## B2 NiAl [Pm-3m], Nb on Al's site
DFT-r2SCAN results
remark: not checked against measurements
diagonal component of the isotropic elastic dipole tensor, P11 = P22 = P33 (positive for lattice expansion): 7.8 eV

## aqueous oxidation of the Si-B bond of Si(OH)3-BH3⁻ (a cluster model of boron-doped silicon) by peracetic acid, one-step oxidation pathway at c_etchant = 1 M, model with 3 additional explicit H₂O
r2SCAN-D4/SMD//B3LYP-D4 results
remark: this method missed its lab check; the change with temperature is unreliable
log₁₀(k_TST/s⁻¹) per bond (80 °C, [etchant] = 1 M): 4.4